Calculations on RuSn8 [P-62m] with HISS yield a theoretical bandgap energy of 0.00 eV.

With PBEsol+SOC, we obtain for ordered Ta<sub>1.5</sub>Nb<sub>0.5</sub>MnRu<sub>3</sub> [#107] a theoretical bandgap energy of 0.00 eV.

Calculations on a thin (101)-oriented layer of Cr<sub>8</sub>Mo (about 8 Å thick ({310} on the underlying cubic axes)) with HSE06 hybrid DFT yield a theoretical bandgap energy of 0.00 eV.

With HSE06 hybrid DFT, we obtain for the (11-20) surface of Mg7Pd2Ag [P3m1] (6.9 Å film) a theoretical bandgap energy of 0.00 eV.

Calculations on Sr2Cu3O5 [Cmmm] with HISS yield a theoretical bandgap energy of 0.00 eV.

With DFT (PBEsol), we obtain for HgCe [#221] a theoretical bandgap energy of 0.00 eV.

With HSE06 hybrid DFT, we obtain for a thin (010)-oriented layer of AlIrLa (about 8 Å thick (on the ordered crystal's own axes), with Sb for the outermost Al) a theoretical bandgap energy of 0.00 eV.

Calculations on a (010) film of AcLaS4 (about 8 Å thick (on the ordered crystal's own axes), with Lu for the outermost Ac) with HISS yield a theoretical bandgap energy of 2.60 eV.

Calculations on an AlPtCa(100) slab [#62] (7.1 Å film) with r²SCAN+D3(BJ)-ATM+SOC yield a theoretical bandgap energy of 0.00 eV.

With BEEF-vdW, we obtain for the (0001) surface of Fe [R-3m] (13.5 Å film) a theoretical bandgap energy of 0.00 eV. In experiments on bulk Fe (phase not stated), the band gap is 0 eV (a metal, no gap).

With DFT-LDA, we obtain for a CuTeSe(001) slab [#198] (6.3 Å film) a theoretical bandgap energy of 0.00 eV. When bulk CuTeSe (phase not stated) is measured, the band gap is 0 eV (a metal, no gap).

Calculations on an In<sub>5</sub>NiRh<sub>4</sub>(110) slab [#123] (4.4 Å film) with DFT (PBEsol) yield a theoretical bandgap energy of 0.00 eV.

Calculations on V<sub>3</sub>GeO<sub>8</sub> [#71] with r2SCAN meta-GGA yield a theoretical bandgap energy of 0.00 eV.

Calculations on Ag<sub>3</sub>SiTe<sub>4</sub> [#31] with HSE06 hybrid DFT yield a theoretical bandgap energy of 0.00 eV.

With HSE03, we obtain for a La<sub>3</sub>NTeSe(110) slab [#11] (11.4 Å film) a theoretical bandgap energy of 0.00 eV.

With HSEsol, we obtain for an ordered Cd<sub>0.6</sub>Hg<sub>0.4</sub>S<sub>0.6</sub>Se<sub>0.4</sub>(100) slab [#5] (9.4 Å film) a theoretical bandgap energy of 2.00 eV.